Computed values

WOs2Ir [P2/m]; r2SCAN; rigidity modulus: 238 GPa; tensile modulus: 593 GPa